| compound | symmetry | method | result |
|---|---|---|---|
| Sr2Ca3Si7 | P-62m | r²SCAN | interband ε2 (3 eV) 16; interband ε2 (5 eV) 8.2 |
| Ba1 In4 Pt1 | Pmma | r²SCAN | interband ε2 (3 eV) 12; interband ε2 (5 eV) 4.9 |
| Y4IrPd2 | R-3m | r²SCAN | interband ε2 (3 eV) 7.8; interband ε2 (5 eV) 9.9 |
| Ca3 P4 Pt2 | C2/m | r²SCAN | interband ε2 (3 eV) 11; interband ε2 (5 eV) 6.5 |
| Au3 Ga3 Y1 | P2₁/m | r²SCAN | interband ε2 (3 eV) 15; interband ε2 (5 eV) 6.2 |
| Fe3Ge2 | P-6m2 | r²SCAN | interband ε2 (3 eV) 12; interband ε2 (5 eV) 11 |
| In1 Nb1 Rh2 | P4/mmm | r²SCAN | interband ε2 (0.5 eV) 27; interband ε2 (0.75 eV) 31; interband ε2 (1 eV) 31; interband ε2 (1.25 eV) 34; interband ε2 (1.5 eV) 30; interband ε2 (2 eV) 25 |
| Al8 Ga2 Pd3 | Cmmm | r²SCAN | interband ε2 (3 eV) 18; interband ε2 (5 eV) 5.8 |